Calculated properties

[r²SCAN with independent particles and HSE06's gap, where absorption reaches 1 per μm] Mg₃Te₂Se (#36): photon energy at which absorption reaches 1 per μm = 3.43 eV
[an independent-particle absorption spectrum (r²SCAN, shifted to HSE06's gap)] Nd₆NpO₁₂ (#148) (remark: 0.38 eV above the gap): photon energy at which absorption reaches 1 per μm = 4.07 eV